Crystal; System; Functional; Remark; Result
SiH2* → SiH* + H* on Mo(111); -; r²SCAN+rVV10//rev-vdW-DF2; the same calculation in rev-vdW-DF2 missed its lab check; activation energy (Ea) relative to the adsorbed reactant state 0.09 eV
InGaZnO4 in the amorphous phase; "Zn atom (neighbours O at 1.87, 1.91, 1.98 and 2.04 Å; nearest metal Zn at 2.83 Å), defect-free, melt-quenched sample 7"; LAK ΔSCF on r²SCAN geometries; "not checked against measurements; a learned potential made the glass"; Zn 2p binding energy relative to the average for zinc in the defect-free film -0.28 eV
the reaction SiHF3* → SiF3* + H* on Si-terminated Mo3Si(110); -; r²SCAN+rVV10//rev-vdW-DF2; not checked against measurements; surface reaction energy ΔE, each adsorbate in its own cell 0.11 eV
the bcc W(110) / 3.5 S atoms per nm² / bcc W(110) junction; listed from the bottom up, close-packed rows parallel; RPBE; "the same calculation in r2SCAN missed its lab check; an idealized interface"; work of separation for the easiest cleavage plane 3.88 J m⁻²
InF3 (01-12); reaction In* + F* + SiI4(g) → InI* + SiFI3(g) at a top In atom (originally bonded to 6 F), simulation cell with a 1.17 nm² cross-section parallel to the surface; RPBE//r²SCAN+rVV10; not checked against measurements; ΔE_rxn for the ligand-uptake step -0.93 eV
a-InZnO (In:Zn = 1:1); "11 non-hydroxyl O atoms (those within 4 Å of the defect) at interstitial H (charge -1; as a hydroxyl; nearest metals Zn at 2.2 Å, Zn at 2.4 Å, In at 2.6 Å, In at 2.6 Å and In at 2.7 Å)"; r²SCAN; "not checked against measurements; a learned potential made the glass; metals trap two of the electrons, and in HSE06 such forms are almost never as stable as charge +1; includes a lasting rearrangement of the glass; without the cell's charged background, about 0.2 eV higher per unit of positive charge"; mean O 1s binding energy shift in the initial-state approximation, relative to the same atoms without the defect -0.19 eV
5-atom Pd cluster on hydroxylated α-Al2O3(0001), with 15.3 bridging OH per nm²; energetically best mounded or standing shape; r²SCAN+rVV10; -; "minimum intra-cluster Pd-Pd bond length 2.53 Å; shortest adsorbate–H(surface) distance 2.01 Å; net Bader charge of the cluster 0.01 e; total Hirshfeld spin moment of the cluster 1.9 μB; cluster–support adhesion energy, E_adh (gas-phase cluster fixed in the adsorbed geometry as reference, positive for binding) 2.58 eV"
the reaction SiI3* → SiI2* + I* on Si-terminated NbSi2(10-12); -; r²SCAN+rVV10//rev-vdW-DF2; the same calculation in rev-vdW-DF2 missed its lab check; activation energy (Ea) relative to the adsorbed reactant state 0.06 eV